Computed values

Sr2FeO3Cl (space group P4/nmm), (100) surface, 5.8 Å film
functional: PBEsol
remark: not the ground state; doubtful
spin polarisation of the electronic states near the Fermi level: -45.28 %

Si2CGe (space group P3m1), (11-20) surface, 8.7 Å film
functional: MACE-MPA-0 (machine-learned potential)
γ_surf: 0.66 J/m2

VMoPt4 (space group C2/m)
functional: MACE-MPA-0 (machine-learned potential)
B_0: 268 GPa

InGaAl₂N₄ (space group P3m1, trigonal), (112̄0)-oriented surface, film thickness 6.5 Å
functional: HSE06@PBE
ionization potential (IP): 6.31 eV